First-principles data

Formula & Symmetry & Case & Functional & Remark & Result \\
\hline
carborundum (SiC) & P63mc, hexagonal & substitutional Cl on the C site at the C-core 30° Shockley partial in the basal plane, 4H polytype, Burgers vector 1/3⟨1-100⟩, line along ⟨11-20⟩, glide plane (0001), core structure: glide set, with its core atoms paired along the line, one defect per 12.3 Å of line & dielectric-dependent r²SCAN hybrid on r²SCAN geometries & the same calculation in r2SCAN missed its lab check in Si & binding energy to the dislocation (positive if they attract, Fermi level at mid-gap, charge +1 at the core and +3 in the bulk) 3.90 eV \\
elemental silicon (Si) & Fd-3m, cubic & Bi at an Si lattice site, negative Frank partial (vacancy type),, Burgers vector 1/3⟨111⟩, line along ⟨110⟩, fault plane (111), core structure: 5/7 ring, with every atom fourfold, one defect per 15.4 Å of line & dielectric-dependent r²SCAN hybrid on r²SCAN geometries & the same calculation in r2SCAN missed its lab check & binding energy to the dislocation (positive if they attract, charge +1) 0.75 eV \\
gallium monoarsenide (GaAs) & F-43m, cubic & Si on As's site at the Ga core of the perfect 60° dislocation, Burgers vector 1/2⟨110⟩, line along ⟨110⟩, glide plane (111), core structure: glide set, with a 5/7 ring and a single period, one defect per 16.0 Å of line & DFT-r2SCAN & this method missed its lab check in Si; includes the potential of a charged line, which depends on the cell & binding energy to the dislocation (positive if they attract, charge -1) 0.36 eV \\